DFT results

Formula; Symmetry; System; Theory; Result
chalcopyrite-type LiPN2; -; -; PBEsol; "lowest zone-centre optic mode frequency (negative when imaginary) 315.7 cm⁻¹; average κL at room temperature 39.81 W/(m·K); in-plane (⊥ c) lattice thermal conductivity at room temperature 38.57 W/(m·K); directionally averaged lattice thermal conductivity at room temperature without isotope scattering 41.51 W/(m·K)"
rhombohedral ordered Mg0.2Zn0.8Se; #160; -; PET-OMAD-S+D3(BJ) (machine-learned potential); "lowest zone-centre optic mode frequency (negative when imaginary) 31.03 cm⁻¹; average κL at room temperature 11.39 W/(m·K); in-plane (⊥ c) lattice thermal conductivity at room temperature 12.25 W/(m·K); lattice thermal conductivity in the c direction at room temperature 9.685 W/(m·K); directionally averaged lattice thermal conductivity at room temperature without isotope scattering 11.89 W/(m·K)"
tetragonal NiTa; #129; biaxial ε∥ = +0.75%, (001) plane; PBEsol; lowest zone-centre optic mode frequency (negative when imaginary) 139.8 cm⁻¹
orthorhombic Cu3La4Ge; #25; under biaxial strain of +2.4% in the (001) plane, other dimensions fixed; PET-MAD-S 1.6 (machine-learned potential); lowest zone-centre optic mode frequency (negative when imaginary) 42.93 cm⁻¹
tetragonal Pt2FeSb; #139; cell parameters taken from FeRh2Sb; SevenNet-l3i5 (machine-learned potential); lowest zone-centre optic mode frequency (negative when imaginary) 95.95 cm⁻¹
V3W5; Im-3m; +1.5% biaxial strain in the (110) plane, other dimensions held; PET-OMat-S (machine-learned potential); lowest zone-centre optic mode frequency (negative when imaginary) 135.0 cm⁻¹
trigonal SnSrTeO6; #149; -; vdW-DF2; lowest zone-centre optic mode frequency (negative when imaginary) 118.8 cm⁻¹
fluorite-type Al2Pt; -; -; r²SCAN; lowest zone-centre optic mode frequency (negative when imaginary) 237.9 cm⁻¹
cubic SnPd2Y; #225; -; BEEF-vdW; lowest zone-centre optic mode frequency (negative when imaginary) 71.31 cm⁻¹
monoclinic GaTlRb2Se6; #8; cell parameters taken from K2TlGaSe6; r²SCAN; lowest zone-centre optic mode frequency (negative when imaginary) 12.95 cm⁻¹
tetragonal NiMo2; #140; -; vdW-DF; lowest zone-centre optic mode frequency (negative when imaginary) 123.9 cm⁻¹
monoclinic Ca3Sr3GeO8; #12; biaxial ε∥ = -3%, (001) plane; r²SCAN; "lowest zone-centre optic mode frequency (negative when imaginary) 74.97 cm⁻¹; relative permittivity εr (electronic contribution, averaged over directions) 3.409; polarization-averaged long-wavelength refractive index 1.846"
tetragonal TiHf3CN3; #99; -; PET-OMAD-S (machine-learned potential); lowest zone-centre optic mode frequency (negative when imaginary) 103.9 cm⁻¹
1T-PdSe2; -; 15 GPa; PBEsol; lowest zone-centre optic mode frequency (negative when imaginary) 124.0 cm⁻¹
monoclinic VF2Cl2; #13; 4.5 GPa; r2SCAN+D3(BJ); lowest zone-centre optic mode frequency (negative when imaginary) 89.27 cm⁻¹
tetragonal BiSr2Br2; #139; -; SevenNet-0 (machine-learned potential); lowest zone-centre optic mode frequency (negative when imaginary) 45.29 cm⁻¹
tetragonal BiCa4Te2Br; #139; 0.5 GPa; r²SCAN; lowest zone-centre optic mode frequency (negative when imaginary) 53.13 cm⁻¹
tetragonal Ag5Hf; #123; biaxial ε∥ = +1%, (001) plane; r²SCAN; lowest zone-centre optic mode frequency (negative when imaginary) 55.27 cm⁻¹
YNbS4; P2/c; on the lattice of LaNbS4; r²SCAN; lowest zone-centre optic mode frequency (negative when imaginary) 69.11 cm⁻¹
monoclinic Zn2Ba4Sb3P; #8; -; PBEsol; lowest zone-centre optic mode frequency (negative when imaginary) 42.68 cm⁻¹
Be5Se2Te3; I-4m2; at 3 GPa; PBEsol; "lowest zone-centre optic mode frequency (negative when imaginary) 68.82 cm⁻¹; average κL at room temperature 45.98 W/(m·K); in-plane (⊥ c) lattice thermal conductivity at room temperature 54.29 W/(m·K); directionally averaged lattice thermal conductivity at room temperature without isotope scattering 68.96 W/(m·K)"
orthorhombic Ca3SrTe2S2; #65; biaxial ε∥ = -1.5%, (001) plane; PBEsol; "lowest zone-centre optic mode frequency (negative when imaginary) 50.50 cm⁻¹; relative permittivity εr (electronic contribution, averaged over directions) 6.050; polarization-averaged long-wavelength refractive index 2.460"
YSc2Ga2N5; I4/mmm; -; PBEsol; lowest zone-centre optic mode frequency (negative when imaginary) -167.6 cm⁻¹
AlBAs2; P-4m2; -1% biaxial strain in the (001) plane; PBEsol; "lowest zone-centre optic mode frequency (negative when imaginary) 114.7 cm⁻¹; average κL at room temperature 76.44 W/(m·K); in-plane (⊥ c) lattice thermal conductivity at room temperature 81.16 W/(m·K); lattice thermal conductivity in the c direction at room temperature 67.02 W/(m·K); directionally averaged lattice thermal conductivity at room temperature without isotope scattering 77.45 W/(m·K)"
tetragonal ordered Sn0.75Ge0.25O2; #115; -; PBEsol; "lowest zone-centre optic mode frequency (negative when imaginary) 52.10 cm⁻¹; relative permittivity εr (electronic contribution, averaged over directions) 4.273; polarization-averaged long-wavelength refractive index 2.067; ne − no 0.011"
trigonal Zn2OSe; #156; 1 GPa; LDA; lowest zone-centre optic mode frequency (negative when imaginary) 50.59 cm⁻¹
orthorhombic WTa2Si6; #21; -; PET-OMat-S (machine-learned potential); lowest zone-centre optic mode frequency (negative when imaginary) 123.4 cm⁻¹
monoclinic Na2TeSOF4; #8; -; SevenNet-l3i5+D3(BJ) (machine-learned potential); lowest zone-centre optic mode frequency (negative when imaginary) 55.46 cm⁻¹
In2Ga2PSb3; Cm; at 4.5 GPa; SevenNet-l3i5 (machine-learned potential); lowest zone-centre optic mode frequency (negative when imaginary) 35.62 cm⁻¹
hexagonal Mn2N; #194; biaxial ε∥ = +2.4%, (0001) plane; HSE12s; lowest zone-centre optic mode frequency (negative when imaginary) 116.6 cm⁻¹
hexagonal GaZn2Zr2Ge; #187; -; PET-OMAD-S (machine-learned potential); lowest zone-centre optic mode frequency (negative when imaginary) 76.07 cm⁻¹
CdGa2SiN4; I-42m; at 10 GPa; PBEsol; lowest zone-centre optic mode frequency (negative when imaginary) 146.5 cm⁻¹